## TlH2PO3 (Pna21)
r²SCAN results
electron polaron effective mass: 2.3 m_e

## Au<sub>2</sub>CoLa<sub>8</sub> (No. 12)
r²SCAN results
η<sub>Q</sub>(Co): 0.41
V<sub>zz</sub> at the Au nucleus: 19.3 ×10²¹ V/m²
η<sub>Q</sub>(Au): 0.50